compound; system; theory; remark; result
clean Ru(0001); "reaction MoO2Cl2 → MoO2Cl* + Cl* at a full inhibitor layer of acetylacetone (enol) (bound by Hacac → C5H7O2* + ½ H2; 2.5 per nm²), less one molecule per cell,, 1.57 nm² supercell"; optB88-vdW//r²SCAN+rVV10; not checked against measurements; reaction energy (from the separated reactants to the adsorbed products) -3.04 eV
clean Mo(110); "reaction C4H9S* + H2O → BuSH + OH* at a full inhibitor layer of butanethiol (bound by BuSH → C4H9S* + ½ H2; 5.9 per nm²), 1.54 nm² supercell"; optB88-vdW//r²SCAN+rVV10; r2SCAN+rVV10 missed its lab check on layers' densities and losses; "reaction energy (from the separated reactants to the adsorbed products) 0.27 eV; reaction energy (from the separated reactants to the separated products) 1.65 eV; desorption energy of the gaseous product 1.38 eV"